Computed values

RPBE//rev-vdW-DF2 run on reaction Rh(PF3)* → Rh* + PF3* on Si-terminated MnP-type RhSi(011) (axes b < a < c) precovered with 15.2 Si per nm², slab cell with a surface area of 1.58 nm² (remark: this method puts whole depositions too far uphill) finished: ΔE_rxn (species adsorbed separately) = 1.37 eV